Formula; Theory; Shortest nearest-neighbor distance across the interface [Å]; Interface dipole potential step ΔV [eV]
Pm-3m CuAu3(100) on P63/mmc K3Sb(10-11); r2SCAN+rVV10; 2.64; 3.58
P63/mcm Nb5N6(0001) on P63/mmc WSe2(0001); r2SCAN+rVV10; 2.63; -0.62
hexagonal Pd2Ge (10-10)/trigonal SrMg2N2 (10-11) stack; r2SCAN+rVV10; 1.93; 2.40
cubic YPt3 (100)/monoclinic Y2Si2O7 (110) stack; r2SCAN+rVV10; 2.30; 0.55
cubic YSe (100)/hexagonal LiO (10-12) stack; r2SCAN+rVV10; 2.04; 0.24
bcc Cs (110)/hexagonal MnTe (10-10) stack; r2SCAN+rVV10; 3.67; -2.28
cubic RhSi (110)/tetragonal InGaAs2 (112) [zincblende (110)] stack; r2SCAN+rVV10; 2.31; 0.60
P-3m1 Sb2Te(0001) on R3m InGaZnO4(11-20); r2SCAN+rVV10; 2.11; -0.42